First-principles data

hexagonal Pd6CaNa2RbB2 (P6/mmm, hexagonal) was studied in DFT (r2SCAN), where its net spin moment equals 0.0 μ_B/atom.
Within RPBE, orthorhombic In5Rh6Ta (1 0 0) (Cmmm, orthorhombic) is found to have an E_ads(H) from RPBE of -0.43 eV, an E_ads(S) from RPBE of -2.07 eV and a hydrogen adsorption energy minus sulfur adsorption energy calculated with the RPBE functional of 1.65 eV.
SrSnN2 (R-3m) was studied in hybrid DFT (HSE06), where its calculated smallest direct band-gap energy E_g,dir equals 2.24 eV and its calculated fundamental gap including spin–orbit effects equals 2.24 eV.
In experiments on VO2Cl (phase not stated), the formation enthalpy is -776.6 kJ/mol (298 K). tetragonal VO2Cl (P4/n, tetragonal) was studied in r²SCAN+rVV10, where its formation energy from the elements equals -2.1 eV/atom.
hexagonal Rh5Y (11-20) (P6/mmm, hexagonal) was studied in DFT (r2SCAN), where its surface energy γ equals 2.0 J m⁻².
tetragonal Ga14ZnGeN16 (P-4m2, tetragonal) was studied in r²SCANh, where its calculated bandgap equals 1.6 eV.
MAB phase AlMo2B2 was studied in DFT-PBEsol, where its volume equals 11 Å³ per atom.
monoclinic IrNi40CuTe32 (Pm, monoclinic) was studied in DFT (r2SCAN), where its formation energy from the elements equals -0.2 eV/atom.
Zr3Cu4Sn4 (I-42m) was studied in DFT (r2SCAN), where its bulk modulus B_0 equals 99 GPa.
tetragonal Ta2Zn2NF11 (I4/mmm, tetragonal) was studied in DFT (r2SCAN), where its STH binding energy equals 1.54 eV and its ε_STH − ε_VBM equals 3.24 eV.
tetragonal BiMgK (P4/nmm, tetragonal) was studied in G0W0 from r²SCAN (with r²SCAN's spin-orbit coupling added), where its calculated minimum direct band gap (G0W0+SOC) equals 0.86 eV and its calculated minimum direct gap minus fundamental gap from G0W0 with spin-orbit coupling equals 0.00 eV.
monoclinic SnFe8Se18 (C2/c, monoclinic) was studied in a learned potential, on slabs that it relaxed and DFT didn't, where its average surface energy of the equilibrium crystal shape from slabs relaxed with a machine-learned potential rather than DFT equals 0.69 J m⁻², its surface area share of the dominant form in the equilibrium morphology (slabs relaxed by ML potential, not DFT) equals 49 %, its equilibrium crystal shape (ECS) flatness (slabs relaxed by ML potential, not DFT) equals 1.98, its elongation of the equilibrium crystal shape from slabs relaxed with a machine-learned potential rather than DFT equals 1.02 and its Wulff shape sphericity (MLIP-relaxed slabs, no DFT relaxation) equals 0.83.
Within DFT (r2SCAN), monoclinic Zr10Lu12GeSiO42 (0 1 0) (Cm, monoclinic) is found to have a surface energy γ of 1.4 J m⁻².
In4SbAsP2 (Pc) was studied in the study of doping limits (r²SCAN+rVV10, against HSE06's band edges), where its E_C − E_F at the n-type doping limit equals -0.81 eV and its VBM-referenced Fermi energy at the hole-doping limit equals -0.58 eV.
tetragonal Ir2LuB2 (0 0 1) (I4/mmm, tetragonal) was studied in DFT (r2SCAN), where its E_ad (intact CH4, r2SCAN) equals -0.09 eV.
Within hybrid DFT (HSE06), monoclinic CuN2AsF6 (P21/c, monoclinic) is found to have a calculated bandgap of 4.4 eV.
Within r²SCAN+rVV10, monoclinic Ti24ZnCu3Se48Br (Pm, monoclinic) is found to have a formation energy from the elements of -1.2 eV/atom.
The (211) surface of Nb5Re3 (Im-3m) was studied in DFT (r2SCAN), where its surface energy γ equals 3.2 J m⁻².
Within DFT (r2SCAN), antiperovskite Co3MgC is found to have a largest local moment of 1.23 μ_B, a μ_0M of 0.00 T, an absolute value of the spin polarization at E_F of 0.00 % and a FM stabilisation energy against the most favourable competing order of -34 meV per magnetic atom.
monoclinic AgCO2 (1 0 -2) (P21/c, monoclinic) was studied in DFT (r2SCAN), where its ionization potential (IP) equals 5.8 eV.
orthorhombic Ra2Ba2O7 (0 1 0) (Cmmm, orthorhombic) was studied in band alignment in G0W0 (on r²SCAN's bands) (remark: from the mean of two faces 0.6 eV apart; about 0.5 eV less on a face of like energy; the crystal distorts in a learned potential), where its ionisation potential of the most stable crystal face from one-shot GW equals 4.65 eV and its EA (G0W0) equals 0.35 eV.
Within DFT-PBEsol, Ce2MnN3 (Immm) is found to have a density of 8.03 g/cm³ and an electronic DOS g(E_F) of 0.46 per eV per atom.
Within r²SCAN+rVV10, monoclinic CuCs3Si2Te2S4 (C2/c, monoclinic) is found to have a density of 3.89 g/cm³, a decomposition energy ΔE_d (compound minus competing phases) of 78 meV/atom and a cohesive energy of 3.72 eV/atom.
trigonal OsMg11Cs12Cl36 (P-31m, trigonal) was studied in r²SCAN+rVV10, where its formation energy from the elements equals -2.2 eV/atom.
Within DFT (r2SCAN), the (10-13) surface of Ti3Mo2GeC4 (P63/mmc) is found to have a surface energy γ of 2.2 J m⁻².
monoclinic GaIr5Ta4 (C2/m, monoclinic) was studied in DFT (r2SCAN), where its net spin moment equals 0.0 μ_B/atom.
Within r²SCAN+rVV10, hexagonal BiCuCa (10-12) (P63/mmc, hexagonal) is found to have a surface energy γ of 0.8 J m⁻².
Sr2AuAl7 (P-4m2) was studied in DFT (r2SCAN), where its volume equals 22 Å³ per atom.
rhombohedral In2ScO2 (0001) (R-3m, rhombohedral) was studied in DFT (r2SCAN) (remark: on the second side of (0001), next to In), where its r2SCAN activation energy for H2 dissociation from the gas phase equals 1.29 eV, its r2SCAN final-state (FS) energy of H2 split into neighbouring adsorbates equals 0.80 eV and its transition-state (TS) energy for H2 splitting at the r2SCAN level equals 1.29 eV.
orthorhombic SrHf2C5N10 (Pmmm, orthorhombic) was studied in DFT (r2SCAN), where its volume equals 15 Å³ per atom.
Within hybrid DFT (HSE06), tetragonal TiZr3Ba8Se2S14 (P4mm, tetragonal) is found to have a calculated fundamental gap including spin–orbit effects of 0.98 eV.
trigonal Sr2(SO4)2·H2O (P3121, trigonal) was studied in r²SCAN, with faces that a learned potential relaxed and DFT didn't, where its formation energy of a 5 nm nanoparticle from MLIP-relaxed slabs (no DFT relaxation) equals -2.078 eV/atom.